Computed values

r2SCAN on r2SCAN+rVV10 geometries gives a free-standing (111) film of 6 cation layers cut from polar orthorhombic (Pca21) Hf0.5Zr0.5O2 (polar axis c, Hf and Zr in alternate planes, with 1 × (OH⁻ added on the positive face and H⁺ added on the negative face), doped with 1 Ti for Hf per 45 Å² cell, dopants in the outermost cation layer at the polarization's positive face) (remark: not checked against measurements) a dissolution energy of rutile TiO2 with displaced host cations forming monoclinic HfO2 of 0.018 eV per Ti.